First-principles data

InSiS3 (P-31m) by DFT (r2SCAN) → V/N 23.0 Å³/atom
Pd2BiTe2 (P63/mmc) by rev-vdW-DF2 → V/N 24.1 Å³/atom
alpha-BaHfP2O8 by DFT (r2SCAN) → V/N 14.9 Å³/atom
TiCu3CsSe4 (P21/m) by r2SCAN+rVV10 → V/N 24.0 Å³/atom